Simulation summary

rhombohedral cesium beryllium plutonium fluoride (CsBe₂PuF₈) (R32) was studied in r²SCAN, where its VB1–VB2 splitting in the spin channel of the VBM equals 0.21 eV.